First-principles data

crystal	case	method	remark	equilibrium trap charge state with E$_{F}$ at E$_{v}$ of Si [e]	thermodynamically stable charge state for E$_{F}$ at the Si CBM [e]
N on Si's site near the interface of SiO2 on Si(001) (model 3)	0.8 Å into the amorphous SiO2 from interface 1	DFT-r2SCAN	one site in one model; shallow levels aren't counted; includes a wider rearrangement of the stack; its rebonding leaves an atom further out short of a bond	1	-1